Computed values

* 14H-plumbous iodide, ultrathin sheet, 1-layer slab: HSE06 (remark: doubtful: it includes the strain energy of another functional's geometry) E<sub>form</sub> -0.81 eV per atom
* PbTl<sub>2</sub>I<sub>4</sub> (C2/m, No. 12): r2SCAN (remark: doubtful: it includes the strain energy of another functional's geometry) E<sub>form</sub> -0.86 eV per atom
* MoIr2 (I41/amd): PBEsol E<sub>form</sub> -0.28 eV per atom
* AgMgCl<sub>3</sub> (R-3, No. 148): r²SCAN+D3(BJ) E<sub>form</sub> -1.58 eV per atom
* ZnCdSe<sub>2</sub> (R3m, No. 160): r2SCAN E<sub>form</sub> -0.77 eV per atom
* Pb2CdSnTe4 (P2/m): SG4 E<sub>form</sub> -0.31 eV per atom
* VNbS<sub>4</sub> (C2/m, No. 12): HSE06+D3(BJ) (remark: doubtful: it includes the strain energy of another functional's geometry) E<sub>form</sub> -1.20 eV per atom
* Sn<sub>4</sub>ZrS<sub>2</sub>Se<sub>8</sub> (Cm, No. 8): r²SCAN+D3(BJ)+SOC (remark: doubtful: it includes the strain energy of another functional's geometry) E<sub>form</sub> -0.67 eV per atom